Compound; Space group; Case; Method; Remark; Result
C12H8AgN5O3; C2; -; LDA; -; hole mass (harmonic mean over directions) 3.422 m_e
AgGaP2Se6; P-31c; +0.5% biaxial strain in the (0001) plane; rev-vdW-DF2; doubtful; hole mass (harmonic mean over directions) 1.019 m_e
Al₄GaN₄As; I4̄m2, No. 119; +1.5% [001] uniaxial strain; PET-MAD-S 1.6 (machine-learned potential); -; "energy relative to the unstrained cell 1.350 meV/atom; uniaxial stress, positive in tension 2.289 GPa"
Ir5Ni; Amm2; -; MACE-MPA-0 (machine-learned potential); -; bulk modulus 343 GPa